Within r2SCAN meta-GGA, Cs2UPoO6 in Fm-3m is found to have a net magnetization of 0.0 μB/atom.
Within r2SCAN meta-GGA, LuCoH6 in R-3m is found to have a net magnetization of 0.0 μB/atom.
Within r2SCAN+D4, O in No. 41 is found to have a net magnetization of 0.0 μB/atom.
Pa2UGe in P4/mmm was studied in r2SCAN meta-GGA, where its net magnetization equals 0.0 μB/atom.
Within r2SCAN meta-GGA, LaNi3Cu2 in No. 191 is found to have a net magnetization of 0.0 μB/atom.
Li3Tl2CuFe2Se6 in P2 was studied in r2SCAN meta-GGA, where its net magnetization equals 0.0 μB/atom.
Rb2FeCrBr6 in No. 9 was studied in r2SCAN+U+rVV10, where its net magnetization equals 0.0 μB/atom.
Within GGA-PBE, Tb2SnS5 in No. 55 (remark: 4f moments left out) is found to have a net magnetization of 0.0 μB/atom.
Pd3Se2S4 in No. 2 was studied in r2SCAN meta-GGA, where its net magnetization equals 0.0 μB/atom.
Within r2SCAN+rVV10, YMoSbO6 in No. 113 is found to have a net magnetization of 0.0 μB/atom.
CoMnSe2 in No. 122 was studied in r2SCAN meta-GGA, where its net magnetization equals 0.5 μB/atom.
AlPO4 in No. 147 was studied in r2SCAN meta-GGA, where its net magnetization equals 0.0 μB/atom.
rock-salt SrO in No. 225 was studied in r2SCAN+rVV10, where its net magnetization equals 0.0 μB/atom.
Cs6Cu2F9 in No. 8 was studied in GGA-PBE, where its net magnetization equals 0.1 μB/atom.
Within GGA-PBEsol, Na2LiSn in No. 216 is found to have a net magnetization of 0.0 μB/atom.
Within r2SCAN+rVV10, Cu2S in No. 90 is found to have a net magnetization of 0.0 μB/atom.